Computed values

Compound & Symmetry & Method & Enthalpy of formation [eV/atom] \\
\hline
Al3InSbTe3 & No. 71 & PET-MAD-S 1.6 (machine-learned potential) & -0.25 \\